Crystal  Symmetry  System  Theory  Remark  Result
SnPtNb14  Cmmm  -  hybrid DFT (HSE06)  -  density of states within about 0.4 eV of the Fermi level 0.815 states/eV per atom
RuMgO4  P2/c  -  MACE-MPA-0 (machine-learned potential)  -  lowest optical phonon at the zone centre (negative if imaginary) 103.7 cm⁻¹
MgTaIrZn  F-43m  (110) surface, 17.7 Å film  r²SCAN+SOC  -  surface energy 1.9 J/m2
RhIrNb2  P4/mmm  neutral niobium-on-iridium antisite defect (NbIr), 32-site supercell  DFT (r2SCAN)  -  mean outward shift of the defect site's first shell of neighbours 0.078 Å; largest shift of a host atom 0.250 Å
BiSn2Sr2  Cmmm  -  hybrid DFT (HSE06)  doubtful: it includes the strain energy of another functional's geometry  formation energy -0.6 eV/atom
Ga5Co2Ba  Immm  (010) surface plane, t_film = 17.2 Å  DFT (r2SCAN)  -  mean distance to the nearest neighbour 2.461 Å; distance between the film's outermost nuclei 15.99 Å; shortest distance between two atoms 2.244 Å
FeK2C4O4  Fddd  rhenium-for-iron substitution (ReFe), 1 out of 4  DFT (PBEsol)  -  net spin moment of the cell 0.996 μB; largest spin moment on one atom 0.043 μB
Na2ZrSe3  C2/m  (010) surface, 17.9 Å film  hybrid DFT (HSE06)  -  computed band gap 1.9 eV
InWO4  P21/c  (001) surface plane, t_film = 10.6 Å  MS1  -  electron affinity 4.5 eV
Ru2Ca2O7  I41/amd  gadolinium-for-calcium substitution (GdCa), 1 out of 8  DFT (PBEsol)  -  spin polarisation near the Fermi level 0.25 %; largest spin moment on one atom 6.799 μB
PdRuP  F-43m  (110) surface plane, t_film = 5.9 Å  DFT (r2SCAN)  -  density of states within about 0.2 eV of the Fermi level 0.711 states/eV per atom
Sn2CaK2S4  C2/m  -  DFT (PBEsol)  without LO-TO splitting  highest zone-center phonon 311 cm-1